DFT results

crystal, symmetry, case, method, remark, result
ScAgTe2, P-421m, "(001) surface, 4.6 Å film", LDA, -, ionization potential 5.85 eV
B35 FeGe, -, "(101̄1) face, 10.6 Å slab", PBEsol, -, magnetic moment 0.70 μB/atom
CoPtPdNi, "I4̄m2, No. 119", -, BLYP, -, density of states within about 0.2 eV of the Fermi level 1.230 states/eV per atom; mean Fermi velocity 2.881 10⁵ m/s; spin polarisation near the Fermi level -61.52 %; largest spin moment on one atom 1.846 μB
Cs₄CuBr₃, "Cmmm, No. 65", -, PBEsol, -, electron effective mass 0.60 m_e
TaSn3S8, P-3m1, "neutral S vacancy (site 1 of 4), 36-atom cell, from the pure elements", LDA, doubtful: it includes the strain energy of another functional's geometry, formation energy 2.90 eV
laitakarite (Bi₄Se₃), -, "vanadium substitutional on Bi (3-fold site), substituted fraction x = 1/16", LDA+U, "doubtful: the moment doesn't fit the electron count, so bands are partly filled on this k-mesh", net spin moment of the cell 3.771 μB; largest spin moment on one atom 2.870 μB
double perovskite CrMn₂SbO₆, -, "neutral Sb vacancy, 40-atom simulation cell", r²SCAN, not the ground state, theoretical widest gap near the Fermi level 0.447 eV; theoretical gap between filled and empty levels 0.000 eV
scheelite-type LuVO4, I41/a, "(101) surface, 9.0 Å film", r2SCAN+rVV10, -, surface energy 1.35 J/m2
Rb₂NaRuF₆, "Fm3̄m, No. 225", "(110) face, 6.0 Å slab", r2SCAN+D3(BJ), doubtful: the reference from which the result counts may be unsound, surface energy 0.51 J/m2
ScVB₄, "P6/mmm, No. 191", -, PBEsol, -, density of states within about 0.2 eV of the Fermi level 0.197 states/eV per atom; shear modulus (Hill average) 247.2 GPa; Young's modulus (Hill average) 554.5 GPa; elastic constant C11 624.2 GPa; elastic constant C12 67.40 GPa; elastic constant C13 98.77 GPa
HfNiSi₃, "Cmmm, No. 65", -, r2SCAN+rVV10+SOC, -, density of states within about 0.2 eV of the Fermi level 0.188 states/eV per atom
CaPd₄Au₈, "C2/m, No. 12", "neutral O interstitial defect, 26-atom cell, μ_i = μ_i(pure element)", LDA, doubtful: it includes the strain energy of another functional's geometry, formation energy -1.11 eV